First-principles data

LaMoO4(10-2) in P21/c, No. 14 by r²SCAN -> surface energy γ 0.50 J/m^2
O5PaRb4(210) in I4, No. 79 by r²SCAN -> surface energy γ 0.35 J/m^2
Fe2La2Te5(010) in Cmc21, No. 36 by r²SCAN -> surface energy γ 0.29 J/m^2
CuRhZr(021) in Cmcm, No. 63 by GGA-PBEsol -> surface energy γ 1.95 J/m^2
MnMo5(203) in P4/mmm, No. 123 by r²SCAN -> surface energy γ 3.04 J/m^2
BaGe(010) in Cmcm, No. 63 by r²SCAN -> surface energy γ 0.29 J/m^2
Ta2Fe3Ge in R-3m, (01-12) surface by r²SCAN -> surface energy γ 2.75 J/m^2
CaMnO4Sn(001) in Pmc21, No. 26 by r2SCAN+U (remark: may be polar) -> surface energy γ 1.23 J/m^2
Ni3Si(111) in Pm-3n, No. 223, ISPIN = 1 by r²SCAN -> surface energy γ 1.54 J/m^2
MgHgSi2P4 in I-4, (100) surface by r2SCAN+rVV10 -> surface energy γ 1.16 J/m^2
Mn3Si2V3(13-41) in R32, No. 155 by r²SCAN -> surface energy γ 2.31 J/m^2
ThGeO4 in I41/amd, (100) surface by r²SCAN -> surface energy γ 0.86 J/m^2
O2SeY2(102) in I4/mmm, No. 139 by r2SCAN+rVV10 -> surface energy γ 1.11 J/m^2
ordered Hf1.5Zr0.5N(20-1) in C2/m, No. 12 by r²SCAN -> surface energy γ 2.25 J/m^2
CNTi4(211) in Imma, No. 74 by r²SCAN -> surface energy γ 2.35 J/m^2
O6RuY2(011) in P21/c, No. 14 by r²SCAN -> surface energy γ 0.78 J/m^2